{"compound": "Sc6AsS3", "space_group": "No. 11", "system": "(30-1) surface", "method": "r²SCAN", "γ_surf [J/m2]": 1.0}